When gaseous CoCp(CO)(CNMe)⁻ (doublet, anion of: carbonyl(cyclopentadienyl)(methyl isocyanide)cobalt) is calculated with ωB97X-D3(BJ), the shortest Co-C distance (center to ligand) is 1.800 Å, the longest Co-C distance (center to ligand) is 2.384 Å, the C-Co-C angle is 100 degrees, the smallest C-Co-Cp angle is 129 degrees and the largest C-Co-Cp angle is 131 degrees. When gaseous CoCp(PMe3) (name: (cyclopentadienyl)(trimethylphosphine)cobalt) is calculated with ωB97X-D3(BJ), the shortest Co-C distance (center to ligand) is 2.128 Å, the longest Co-C distance (center to ligand) is 2.225 Å, the Co-P distance is 2.182 Å and the Cp-Co-P angle is 139 degrees.